Simulation summary

MoMnCo2 (space group Fm-3m), dilute Cu solute / DFT-r2SCAN / heat of solution of Cu 0.50 eV / heat of solution of Cu at saturation 0.50 eV / change of volume by one atom of Cu -2.9 Å³ / excess of the heat at saturation over that from the element 0.00 eV
Mo₃Ta₂W₄ (space group P4/nmm), dilute Cu dopant / DFT-r2SCAN / heat of solution of Cu 1.86 eV / heat of solution of Cu at saturation 1.86 eV / change of volume by one atom of Cu -2.2 Å³ / excess of the heat at saturation over that from the element 0.00 eV
Ga₁₁Hf₁₄Os₂₀ (space group I4/m), dilute Cu dopant / DFT-r2SCAN / heat of solution of Cu 1.14 eV / heat of solution of Cu at saturation 1.14 eV / change of volume by one atom of Cu 1.1 Å³ / excess of the heat at saturation over that from the element 0.00 eV
Ta3N2 (space group R-3c), dilute Cu solute / DFT-r2SCAN / heat of solution of Cu 1.71 eV / heat of solution of Cu at saturation 1.71 eV / change of volume by one atom of Cu -1.1 Å³ / excess of the heat at saturation over that from the element 0.00 eV
CTaV (space group P3m1), dilute Cu dopant / DFT-r2SCAN / heat of solution of Cu 2.24 eV / heat of solution of Cu at saturation 2.24 eV / change of volume by one atom of Cu -3.6 Å³ / excess of the heat at saturation over that from the element 0.00 eV
MgNZr₃ (space group Pm3̄m), dilute Cu dopant / DFT-r2SCAN / heat of solution of Cu 0.11 eV / heat of solution of Cu at saturation 0.71 eV / change of volume by one atom of Cu -6.6 Å³ / excess of the heat at saturation over that from the element 0.60 eV
C₆Zr₇ (space group R3̄), dilute Cu dopant / DFT-r2SCAN / heat of solution of Cu 2.11 eV / heat of solution of Cu at saturation 2.28 eV / change of volume by one atom of Cu 9.4 Å³ / excess of the heat at saturation over that from the element 0.17 eV
C₃SiTi₄ MAX phase, dilute Cu dopant / DFT-r2SCAN / heat of solution of Cu 0.51 eV / heat of solution of Cu at saturation 0.58 eV / change of volume by one atom of Cu 2.5 Å³ / excess of the heat at saturation over that from the element 0.07 eV
C₃Ta₂W (space group P6̄m2), dilute Cu dopant / DFT-r2SCAN / heat of solution of Cu 3.04 eV / heat of solution of Cu at saturation 3.04 eV / change of volume by one atom of Cu -1.5 Å³ / excess of the heat at saturation over that from the element 0.00 eV
TiW₈ (space group I4/mmm), dilute Cu dopant / DFT-r2SCAN / heat of solution of Cu 1.78 eV / heat of solution of Cu at saturation 1.80 eV / change of volume by one atom of Cu -2.3 Å³ / excess of the heat at saturation over that from the element 0.02 eV
Ti6N5 (space group C2/m), dilute Cu solute / DFT-PBEsol / heat of solution of Cu 2.80 eV / heat of solution of Cu at saturation 2.80 eV / change of volume by one atom of Cu 0.5 Å³ / excess of the heat at saturation over that from the element 0.00 eV
FeCoB8 (space group P2/m), dilute Cu solute / DFT-r2SCAN / heat of solution of Cu 1.70 eV / heat of solution of Cu at saturation 1.70 eV / change of volume by one atom of Cu 2.0 Å³ / excess of the heat at saturation over that from the element 0.00 eV
HfSi₂Tc (space group Pbam), dilute Cu dopant / DFT-r2SCAN / heat of solution of Cu -0.30 eV / heat of solution of Cu at saturation -0.02 eV / change of volume by one atom of Cu -2.3 Å³ / excess of the heat at saturation over that from the element 0.28 eV
BW₂ (space group I4/mcm), dilute Cu dopant / DFT-r2SCAN / heat of solution of Cu 1.17 eV / heat of solution of Cu at saturation 1.17 eV / change of volume by one atom of Cu -3.0 Å³ / excess of the heat at saturation over that from the element 0.00 eV
V4Si2C (space group Pbam), dilute Cu solute / DFT-r2SCAN / heat of solution of Cu 0.92 eV / heat of solution of Cu at saturation 0.95 eV / change of volume by one atom of Cu -0.2 Å³ / excess of the heat at saturation over that from the element 0.03 eV
NTa (space group P6₃/mmc), dilute Cu dopant / DFT-r2SCAN / heat of solution of Cu 2.49 eV / heat of solution of Cu at saturation 2.49 eV / change of volume by one atom of Cu -1.6 Å³ / excess of the heat at saturation over that from the element 0.00 eV
TaW₈ (space group P3̄m1), dilute Cu dopant / DFT-r2SCAN / heat of solution of Cu 1.80 eV / heat of solution of Cu at saturation 1.80 eV / change of volume by one atom of Cu -2.9 Å³ / excess of the heat at saturation over that from the element 0.00 eV
B₂Np (space group P6/mmm), dilute Cu dopant / DFT-r2SCAN / heat of solution of Cu 1.88 eV / heat of solution of Cu at saturation 1.95 eV / change of volume by one atom of Cu 10.9 Å³ / excess of the heat at saturation over that from the element 0.07 eV
Ti8N7 (space group P4332), dilute Cu solute / DFT-PBEsol / heat of solution of Cu 2.91 eV / heat of solution of Cu at saturation 2.91 eV / change of volume by one atom of Cu 0.0 Å³ / excess of the heat at saturation over that from the element 0.00 eV
WMo4Si3 (space group I4/mcm), dilute Cu solute / DFT-r2SCAN / heat of solution of Cu 0.47 eV / heat of solution of Cu at saturation 0.47 eV / change of volume by one atom of Cu 0.3 Å³ / excess of the heat at saturation over that from the element 0.00 eV
C₇Hf₂Ta₆ (space group P4₃32), dilute Cu dopant / DFT-r2SCAN / heat of solution of Cu 2.98 eV / heat of solution of Cu at saturation 2.98 eV / change of volume by one atom of Cu 8.5 Å³ / excess of the heat at saturation over that from the element 0.00 eV